Calculated properties

Crystal  Symmetry  Theory  Result
PuRb3Cl6  P21/c  r2SCAN+rVV10  nearest-neighbour Pu–Cl distance 2.71 Å; nearest-neighbour Rb–Cl distance 3.18 Å
Ba7H12Cl2  P-6  r²SCAN  nearest-neighbour Ba–H distance 2.57 Å; nearest-neighbour Ba–Cl distance 3.32 Å
indium sesquitelluride  C2/m  r2SCAN+rVV10  nearest-neighbour In–Te distance 2.74 Å
Ga2Ir2MgCa  P-3m1  r²SCAN  nearest-neighbour Ir–Ga distance 2.50 Å; nearest-neighbour Mg–Ir distance 2.71 Å; nearest-neighbour Ca–Ga distance 3.15 Å
UCs2OI5  I4mm  r2SCAN+U  nearest-neighbour U–O distance 1.79 Å; nearest-neighbour U–I distance 2.97 Å; nearest-neighbour Cs–I distance 4.15 Å
Cu5Ba2F14  C2/c  r2SCAN+U  nearest-neighbour Cu–F distance 1.87 Å; nearest-neighbour Ba–F distance 2.63 Å
Rb2LaPrO4  P2/m  r²SCAN  nearest-neighbour Pr–O distance 2.45 Å; nearest-neighbour La–O distance 2.46 Å; nearest-neighbour Rb–O distance 2.97 Å
TcK6P4  P63mc  r2SCAN+rVV10  nearest-neighbour Tc–P distance 2.27 Å; nearest-neighbour K–P distance 3.22 Å
PuNp6O12  R-3  r²SCAN  nearest-neighbour Np–O distance 2.29 Å; nearest-neighbour Pu–O distance 2.31 Å
Ra2Cs2O3  P21/c  r2SCAN+rVV10  nearest-neighbour Ra–O distance 2.54 Å; nearest-neighbour Cs–O distance 2.92 Å
AlFe2Sc6  Immm  r²SCAN  d_NN(Fe–Fe) 2.17 Å; nearest-neighbour Sc–Fe distance 2.63 Å; nearest-neighbour Sc–Al distance 2.88 Å
Ti4PN2  Cmcm  r²SCAN  nearest-neighbour Ti–N distance 2.03 Å; nearest-neighbour Ti–P distance 2.42 Å
Ga2CaBa2  R-3m  r²SCAN  d_NN(Ga–Ga) 2.51 Å; nearest-neighbour Ba–Ga distance 3.33 Å; nearest-neighbour Ca–Ga distance 3.74 Å
USc3Na3Te8  R-3m  r2SCAN+rVV10  nearest-neighbour Sc–Te distance 2.94 Å; nearest-neighbour U–Te distance 3.07 Å; nearest-neighbour Na–Te distance 3.18 Å
C12H13CdCl2N5  P-1  r2SCAN+rVV10  nearest-neighbour C–H distance 1.08 Å; d_NN(N–N) 1.30 Å; nearest-neighbour C–N distance 1.33 Å; nearest-neighbour Cd–N distance 2.28 Å; nearest-neighbour H–Cl distance 2.39 Å; nearest-neighbour Cd–Cl distance 2.47 Å
Zn2Cu4Ba3  C2/m  r²SCAN  nearest-neighbour Cu–Zn distance 2.45 Å; d_NN(Cu–Cu) 2.50 Å; nearest-neighbour Ba–Cu distance 3.15 Å